First-principles data

We ran HSE06-D3(BJ)//r2SCAN+rVV10 on trimethylindium adsorbed on a full inhibitor layer of (dimethylamino)trimethylsilane (bound by SiMe3(NMe2) + H* → SiC3H9* + C2H7N; 2.5 per nm²), less one molecule per cell, on amorphous HfO2 with 6.7×10¹⁴ OH/cm² (1.19 nm² supercell) (remark: not checked against measurements; one patch of a glass that a learned potential made) and found that its non-dissociative adsorption energy (negative if bound) is -1.36 eV.

We ran r2SCAN+rVV10 on MoO2Br2 adsorbed on a full inhibitor layer of bis(dimethylamino)dimethylsilane (bound by SiMe2(NMe2)2 → SiC4H12N* + C2H6N*; 1.3 per nm²), less one molecule per cell, on bare W(110) (1.48 nm² cell) (remark: not checked against measurements) and found that its non-dissociative adsorption energy (negative if bound) is -4.58 eV.

We ran optB88-vdW//r2SCAN+rVV10 on RuO4 adsorbed on a full inhibitor layer of 1-octanethiol (bound by OctSH → C8H17S* + ½ H2; 5.6 per nm²), less one molecule per cell, on bare TiN(100) (1.78 nm² cell) (remark: not checked against measurements; the reference layer relaxed to a lower form) and found that its non-dissociative adsorption energy (negative if bound) is -5.21 eV.